Computed values

Calculations on the francium sodium lithium telluride Fr<sub>4</sub>NaLi<sub>3</sub>Te<sub>4</sub> [I-42m] with PET-MAD-S 1.6 (machine-learned potential) yield an enthalpy of formation of -1.2 eV/atom.
Calculations on the (001) surface plane of Ru-Rh compound RuRh<sub>2</sub> [I4/mmm] (film 17.0 angstroms in thickness) with LDA yield an E<sub>vac</sub> − E<sub>F</sub> of 5.2 eV.
Calculations on the cesium rubidium manganese bromide CsRbMn<sub>2</sub>Br<sub>6</sub> [P-6m2] with PBEsol+DMFT (remark: not the ground state) yield a largest local d moment surviving at long times in the paramagnet of 4.860 μ_B and a largest equal-time local magnetic moment of any d shell of 4.874 μ_B.
Calculations on Sb-site Sn (SnSb) (site 2 of 5) in BiSb<sub>5</sub>S<sub>2</sub>Te<sub>7</sub> [P1] (substitution level 1/10) with rVV10 yield a ΔE<sub>sub</sub> of -0.2 eV.
With PBEsol, we obtain for a neutral Ni antisite on the Zr site (NiZr) in zirconium niobium nickel phosphide ZrNbNiP [P2<sub>1</sub>/m] (32 atoms per supercell) a density of electronic states g(E) within roughly 0.4 eV on either side of the Fermi level of 0.730 states/eV per atom.
Calculations on Zn-site Al (AlZn) (site 3 of 3) in Ca-Zn compound CaZn<sub>11</sub> [I4<sub>1</sub>/amd] (substitution level 1/22) with HSE06 yield a density of electronic states g(E) within roughly 0.4 eV on either side of the Fermi level of 0.183 states/eV per atom.
Calculations on HfSi2O6 [C2/c] with r²SCAN+rVV10 yield a theoretical largest E<sub>g</sub> near the Fermi energy of 6.200 eV and a theoretical E<sub>gap</sub> (HOMO-LUMO) of 6.200 eV.
Calculations on a (100) thin film of calcium vanadium oxide CaVO<sub>3</sub> (thickness ≈ 8 Å, S substituted for the outermost O) with PBEsol (remark: doubtful) yield a density of electronic states g(E) within roughly 0.2 eV on either side of the Fermi level of 0.351 states/eV per atom and a spin polarization near the Fermi level of -31.84 %.
With r²SCAN+SOC, we obtain for In-site Cd (CdIn) in inverse perovskite La<sub>3</sub>InO (substitution level 1/8) a density of electronic states g(E) within roughly 0.4 eV on either side of the Fermi level of 0.641 states/eV per atom.
Calculations on the (110) surface plane of ordered W<sub>0.5</sub>Mo<sub>0.5</sub>Al [P4mm] (film 6.8 angstroms in thickness) with mBEEF yield an E<sub>vac</sub> − E<sub>F</sub> of 4.6 eV.
Calculations on the (11-20) surface plane of Ti-Ag-Al compound Ti<sub>2</sub>AgAl<sub>3</sub> [P3m1] (film 5.8 angstroms in thickness) with HSE06 yield a density of electronic states g(E) within roughly 0.2 eV on either side of the Fermi level of 0.497 states/eV per atom.
With r2SCAN, we obtain for Au substituting for Mg (14-fold site) in BaMg6Al2 [P4/mmm] (8.33% Au) a cell parameter a of 4.806 Å, a cell length c of 9.529 Å, an average nearest-neighbor distance at the 14-coordinate dopant site of 3.159 Å and a ΔV<sub>atom</sub>/V<sub>atom</sub> of -2.983 %.
Calculations on ordered Hf<sub>0.25</sub>Zr<sub>0.75</sub>Re<sub>2</sub> [P3m1] with AM05 yield a density of electronic states g(E) within roughly 0.4 eV on either side of the Fermi level of 0.924 states/eV per atom.
With r2SCAN, we obtain for the (001) surface plane of yttrium zinc silicide Y<sub>3</sub>Zn<sub>2</sub>Si<sub>4</sub> [C2/m] (film 15.7 angstroms in thickness) a density of electronic states g(E) within roughly 0.2 eV on either side of the Fermi level of 0.333 states/eV per atom.
Calculations on Se-site Sb (SbSe) (site 2 of 3) in TaWSSe<sub>3</sub> [P-3m1] (substitution level 1/18) with rVV10 yield a ΔE<sub>sub</sub> of 1.9 eV.
Calculations on the (010) surface plane of Ti-Al compound TiAl<sub>2</sub> [Pmmn] (film 9.4 angstroms in thickness) with r2SCAN yield a surface energy per unit area of 1.6 J/m2.
Calculations on a neutral B interstitial in NbMnAu2 [P4/mmm] (32-atom cell, from the pure elements) with HSE06 (remark: doubtful: it includes the strain energy of another functional's geometry) yield a defect formation enthalpy ΔH<sub>f</sub> of 2.7 eV.
Calculations on the (100) surface plane of Y-In-Sn compound Y<sub>2</sub>InSn<sub>2</sub> [P4/mbm] (film 7.7 angstroms in thickness) with HISS yield a theoretical band gap E<sub>g</sub> of 0.0 eV.
With optB88-vdW, we obtain for W-site Sb (SbW) in tungsten aluminum oxide WAlO<sub>4</sub> [C2/m] (substitution level 1/6) (remark: doubtful: it includes the strain energy of another functional's geometry) a ΔE<sub>sub</sub> of 4.4 eV.
Calculations on a neutral Zr antisite on the Ag site (ZrAg) in Zr-Ag compound Zr<sub>5</sub>Ag [P4/mmm] (24 atoms per supercell) with LDA yield a density of electronic states g(E) within roughly 0.4 eV on either side of the Fermi level of 1.283 states/eV per atom.
With HSE06+D3, we obtain for Ge<sub>6</sub>As<sub>4</sub>SbP [Cm] an average volume per atom of 24 Å³ per atom.
Calculations on the Y-Pd-Ga compound YPdGa [Pnma] with SOGGA yield a density of electronic states g(E) within roughly 0.4 eV on either side of the Fermi level of 0.616 states/eV per atom.
With r2SCAN, we obtain for the Ti-Ta-Al compound Ti<sub>2</sub>TaAl<sub>9</sub> [P-1] a density of electronic states g(E) within roughly 0.4 eV on either side of the Fermi level of 0.327 states/eV per atom.
With vdW-DF2, we obtain for Fe-site Cd (CdFe) in Ruddlesden-Popper Sr<sub>3</sub>Fe<sub>2</sub>O<sub>6</sub> (substitution level 1/8) (remark: not the ground state; doubtful) a spin polarization near the Fermi level of -64.15 %.
With PBEsol, we obtain for O-site Cl (ClO) (1-fold site) in a sheet of CuSO<sub>4</sub> (substitution level 1/16) (remark: not the ground state) a total spin magnetic moment of the cell of 3 μ_B and a max. atomic spin moment m<sub>s</sub> of 0.549 μ_B.
Calculations on the (001) surface plane of Ti-Rh compound Ti<sub>2</sub>Rh [I4/mmm] (film 19.4 angstroms in thickness) with r2SCAN yield a surface energy per unit area of 2.8 J/m2.
Calculations on Si-site P (PSi) (site 2 of 2) in ZrNb<sub>2</sub>Si<sub>2</sub>C<sub>5</sub> [P3m1] (substitution level 1/8) with HSE06 yield a ΔE<sub>sub</sub> of 1.2 eV.
With HSE06, we obtain for a nanosheet of manganese bromide MnBr<sub>2</sub> [P6<sub>3</sub>mc] (layer number N = 1) a net magnetic moment μ of 1.7 μB per atom.
Calculations on the (110) surface plane of Sc-Ir-Co-Ga compound ScIrCoGa [F-43m] (film 12.9 angstroms in thickness) with HSE06 yield a theoretical band gap E<sub>g</sub> of 0.0 eV.
Calculations on the neutral Ag vacancy (VAg) (6-fold site) in Ca-Ag-Al compound Ca<sub>3</sub>Ag<sub>4</sub>Al<sub>7</sub> [P-1] (28 atoms per supercell, pure elements as reference) with HSE06 (remark: doubtful: it includes the strain energy of another functional's geometry) yield a defect formation enthalpy ΔH<sub>f</sub> of 1.0 eV.
Calculations on Nb-site vanadium (next to 12 Cr, 3 Nb and 1 W) in Nb-W-Cr compound Nb<sub>3</sub>WCr<sub>8</sub> [P3m1] (substitution level 1/9) with PET-OMAD-S (machine-learned potential) yield a ΔE<sub>sub</sub> of 0.2 eV.
With r²SCAN+D3(BJ)-ATM, we obtain for the (001) surface plane of vanadium titanium oxide V<sub>2</sub>TiO<sub>5</sub> [Cmcm] (film 14.6 angstroms in thickness) (remark: doubtful: it includes the strain energy of another functional's geometry) a surface energy per unit area of 1.3 J/m2.